compound & symmetry & case & theory & remark & result \\
\hline
In2BNP2 & Cm & uniaxial strain ∥ [001]: -2.25% & DFT-PBEsol & - & DOS near EF (about ±0.2 eV) 0.050 states/eV per atom; energy relative to the unstrained structure 2.893 meV/atom; uniaxial stress (+ tensile, − compressive) -2.433 GPa \\
ZrSn6 & Fm-3m & - & DFT-r2SCAN & doubtful: the k-mesh, or the interpolation on it, may be too coarse & DOS near EF (about ±0.2 eV) 0.655 states/eV per atom \\